Simulation summary

At the HISS level, F on O's site in amorphous InGaZnO4 of low density (5.24 g/cm³) (at an O site originally bonded to Ga at 1.83 Å, Zn at 1.98 Å, In at 2.05 Å) (remark: a learned potential made the glass; not checked against measurements; one site in one model) shows an energy change on filling the oxygen vacancy from ½F2 (charge 0 before and +1 after, Fermi level at the conduction band edge, negative if favourable) of -3.63 eV and an energy change on filling the oxygen vacancy from ½F2 (charge +2 before and +1 after, Fermi level at the conduction band edge, negative if favourable) of -5.55 eV.